Calculated properties

Compound & Space group & Case & Theory & Remark & Heat of formation [eV atom⁻¹] & measured \\
\hline
ZrPtSe4 & P2/m & - & r2SCAN+rVV10 & doubtful: it includes the strain energy of another functional's geometry & -0.91 & - \\
In4PAs2Sb & Amm2 & - & DFT (PBE) & - & -0.18 & - \\
Sr2NiAl3O8 & P21 & - & PBE+U & - & -2.96 & - \\
WTiS$_3$Se & - & isolated sheet & PET-OMat-S (machine-learned potential) & - & -0.90 & - \\
tetragonal Li$_3$PS$_2$Se$_2$ & P-42m, tetragonal & Cmm2 chemical order, 57% hetero-pairs & PET-OMAD-S (machine-learned potential) & doubtful: the cells may differ in a second way, such as a distortion that only some of them made, so their differences needn't come from the stated change & -0.84 & - \\
α-dicobalt silicide & - & - & SevenNet-l3i5 (machine-learned potential) & - & -0.50 & formation enthalpy -115 kJ/mol (298 K) \\
rhombohedral Co$_3$NiGeSi$_3$ & R3, rhombohedral & - & PW91 & doubtful: it includes the strain energy of another functional's geometry & -0.41 & - \\
monoclinic Ge$_2$BiSb$_3$Se$_8$ & Pm, monoclinic & - & DFT (PBEsol) & - & -0.08 & - \\
trigonal Re$_{2}$S$_{3}$Se & P3m1, trigonal & - & DFT-LDA & doubtful: it includes the strain energy of another functional's geometry & -0.37 & - \\
orthorhombic Ca$_2$CdGeO$_5$ & Pmm2, orthorhombic & - & MACE-MPA-0 (machine-learned potential) & - & -2.14 & - \\
tetragonal Fe$_4$BiP & P4mm, tetragonal & - & SevenNet-0 (machine-learned potential) & - & 0.02 & - \\
monoclinic ordered GaSbSe$_{0.5}$Te$_{2.5}$ & Cm, monoclinic & - & r2SCAN+rVV10 & doubtful: it includes the strain energy of another functional's geometry & -0.17 & - \\